DFT results

Formula, Symmetry, System, Functional, Remark, Result
Fe5Co3Pt8, Pm, "Ga substituting for Fe (site 3 of 5), 1 in 10", DFT (PBEsol), -, density of states within about 0.4 eV of the Fermi energy 0.861 states/eV per atom; spin polarisation in the vicinity of the Fermi level -46.29 %; net magnetic moment of the simulation cell (spin only) 43.08 μB; maximum spin magnetic moment on a single atom 3.033 μB
Au2Sn2Sb, "Cmc21, #36", "Cd at the Sn position (next to 3 Au and 1 Sb), 1 of 12 replaced", r2SCAN+rVV10, -, density of states within about 0.4 eV of the Fermi energy 0.363 states/eV per atom
Ba2CuAuO4, "P4/mmm, #123", "neutral Cu vacancy, 32-atom supercell, elemental reference states", DFT (r2SCAN), doubtful, formation enthalpy 2.7 eV
SnC2N4, "Pn-3m, #224", -, DFT (PBEsol), -, median optical transition energy 6.676 eV
Li4CuCl5, "R3m, #160", "Pd at the Li position (site 3 of 4), 1 of 16 replaced", DFT (PBEsol), -, net magnetic moment of the simulation cell (spin only) 1 μB; maximum spin magnetic moment on a single atom 0.434 μB
LaPd2Ga(10-10) slab, "P63/mmc, #194", d_slab = 11.4 Å, r2SCAN+SOC, -, density of states within about 0.2 eV of the Fermi energy 0.551 states/eV per atom
HfZrFe2Cu, "Cc, #9", -, hybrid DFT (HSE06), -, density of states within about 0.4 eV of the Fermi energy 0.507 states/eV per atom
Mg14AlSn, "Amm2, #38", -, DFT (r2SCAN), doubtful, density of states within about 0.4 eV of the Fermi energy 0.357 states/eV per atom